Task: estimate the PBEsol result for LiSr2AgO4 (P4/mmm, no. 123) (uniaxially strained by +3% along [001], zero transverse strain).
Answer: lowest optical phonon frequency at Γ (imaginary shown as negative) 84.95 cm^-1

Task: estimate the PBEsol result for NiSc (Cmcm, no. 63).
Answer: lowest optical phonon frequency at Γ (imaginary shown as negative) 144.6 cm^-1